Cd4BeSe5 [I-4]
functional: Boltzmann equation in r2SCAN+rVV10
Wigner coherence term as a fraction of the total lattice thermal conductivity at room temperature (r2SCAN, Boltzmann transport): 2.60 %
ratio of the largest to the smallest principal lattice thermal conductivity at room temperature in r2SCAN with van der Waals interactions: 1.24
lattice thermal conductivity along the least conductive direction at room temperature (dispersion-corrected r2SCAN): 3.33 W m⁻¹ K⁻¹
mean relative phonon linewidth at room temperature (dispersion-corrected r2SCAN): 1.4 %
BTE-calculated mean phonon thermal conductivity κph at room temperature using the r²SCAN functional: 3.87 W m⁻¹ K⁻¹